Within rev-vdW-DF2, the dissociation of adsorbed CH3OH into adsorbed CH3O and H on the Al/Ir-terminated IrAl(110) surface (remark: this method missed its lab check) is found to have an activation barrier from the adsorbed reactant of 0.45 eV and an energy of the transition state relative to the gas-phase reactant of -0.32 eV. Within rev-vdW-DF2, the reaction CH3CH2CH2CH2* → CH3CH2CH2CH* + H* on Ru(10-15) (remark: this method missed its lab check) is found to have an activation barrier from the adsorbed reactant of 0.47 eV. Within optB88-vdW//rev-vdW-DF2, the transfer of N(CH3)2 from adsorbed Al(N(CH3)2)(Me-amd) onto the Al/Co-terminated CoAl(110) surface to leave adsorbed Al(Me-amd) (Me-amd: N,N'-dimethylacetamidinate) (remark: the same calculation in rev-vdW-DF2 missed its lab check) is found to have an activation barrier from the adsorbed reactant of 0.80 eV. Within RPBE//rev-vdW-DF2, the reaction MoCl5* → MoCl4* + Cl* on Mo(110) precovered with 5.3 NH per nm² (1.12 nm² cell) (remark: the layer rearranges into a higher form than its reference, and a lower one may exist; an adsorbed state may be short-lived; it may split as it lands; further bonds break past the saddle) is found to have an activation barrier from the adsorbed reactant of 0.11 eV. Within RPBE//rev-vdW-DF2, the reaction CH2C* → CHC* + H* on Si-terminated C54-TiSi2(111) is found to have an activation barrier from the adsorbed reactant of 1.28 eV. Within r2SCAN+rVV10//rev-vdW-DF2, the reaction SiF3I* → SiF3* + I* on Si-terminated hexagonal MoSi2(10-11) (remark: the same calculation in rev-vdW-DF2 missed its lab check) is found to have an activation barrier from the adsorbed reactant of 0.42 eV and an energy of the transition state relative to the gas-phase reactant of 0.04 eV. the reaction AlH(Cp)* → AlH* + (Cp)* on Al-terminated γ-TiAl(110) was studied in RPBE//rev-vdW-DF2, where its activation barrier from the adsorbed reactant equals 0.56 eV. the decomposition of surface-bound SiH2N(CH3)2 to surface-bound SiHN(CH3)2 and hydrogen adatom on W(110) was studied in optB88-vdW//rev-vdW-DF2 (remark: the same calculation in rev-vdW-DF2 missed its lab check), where its activation barrier from the adsorbed reactant equals 0.19 eV. Within RPBE//rev-vdW-DF2, the reaction Rh(cod)(Cp)* → Rh(cod)* + (Cp)* on Rh(111) precovered with 10.2 H per nm² (1.57 nm² cell, cod: 1,5-cyclooctadiene) (remark: the saddle is mainly another motion than the bond's breaking; the reactant is unbound in this method, so this means little) is found to have an activation barrier from the adsorbed reactant of 0.79 eV. Within r2SCAN+rVV10//rev-vdW-DF2, the reaction Al(iPr-amd)Cl2* → Al(iPr-amd)Cl* + Cl* on Al-terminated θ-CuAl2(001) (iPr-amd: N,N'-diisopropylacetamidinate) (remark: the same calculation in rev-vdW-DF2 missed its lab check) is found to have an activation barrier from the adsorbed reactant of 0.40 eV and an energy of the transition state relative to the gas-phase reactant of -1.08 eV. Within r2SCAN+rVV10//rev-vdW-DF2, the dissociation step CH3C(C)CH2(ad) → CH2CC(ad) + CH3(ad) on β-Mo2N(001) with mixed Mo/N termination (remark: the same calculation in rev-vdW-DF2 missed its lab check) is found to have an activation barrier from the adsorbed reactant of 0.99 eV. the reaction cyclo[C(C)CHCHCHCH]* → cyclo[C(C)CCHCHCH]* + H* on Ir(111) was studied in r2SCAN+rVV10//rev-vdW-DF2 (remark: the same calculation in rev-vdW-DF2 missed its lab check), where its activation barrier from the adsorbed reactant equals 1.02 eV. the reaction WCl5* → WCl4* + Cl* on Si-terminated tetragonal WSi2(112) was studied in rev-vdW-DF2 (remark: this method missed its lab check; a reactant or product has no intact minimum; further bonds break past the saddle), where its activation barrier from the adsorbed reactant equals 0.10 eV and its energy of the transition state relative to the gas-phase reactant equals -2.80 eV. Within rev-vdW-DF2, HCN_ad → CH_ad + N_ad on RhSi(011) (MnP-type, Si-terminated, axes b < a < c) (remark: this method missed its lab check) is found to have an activation barrier from the adsorbed reactant of 2.28 eV and an energy of the transition state relative to the gas-phase reactant of 1.23 eV. the elementary step Al(CH3)* + * → Al* + CH3* on RhAl(110) (Al/Rh termination) was studied in rev-vdW-DF2 (remark: this method missed its lab check), where its activation barrier from the adsorbed reactant equals 1.46 eV. Within optB88-vdW//rev-vdW-DF2, the reaction CH3NC(CH3)(O)NCH3* → CH3NC(CH3)(O)NCH2* + H* on Co(0001) (remark: the same calculation in rev-vdW-DF2 missed its lab check) is found to have an activation barrier from the adsorbed reactant of 0.64 eV.